Calculated properties

Task: estimate the r²SCAN+U result for tetragonal Rb₅Co₂F₁₂ [P4/m].
Answer: calculated electronic band gap 1.08 eV

Q: What does PBEsol give for Mn4TiS8 [C2/m]?
A: The theoretical density is 4.36 g/cc and the DOS at the Fermi level is 0.40 per eV per atom.